* interstitial H near the interface of amorphous Al2O3 on β-Ga2O3(-201), on the a-Al2O3 side, 5.3 Å from interface 1, bonds: 1 O at charge +1, 2 Al at charge -1: HISS (remark: one site in one model; shallow levels aren't counted) stable charge with the Fermi level at the VBM of β-Ga2O3 1 e, stable charge with the Fermi level at the CBM of β-Ga2O3 -1 e